Calculated properties

N,N'-dimethylacetamidine adsorbed on bare Cu(111) (coverage 1.14 per nm², intact) was studied in r²SCAN+rVV10, where its length of the shortest adsorbate-to-surface N-Cu bond equals 2.04 angstrom, its largest C-N bond length change, adsorbed minus free molecule equals 0.026 angstrom and its largest N-H bond length change, adsorbed minus free molecule equals 0.018 angstrom.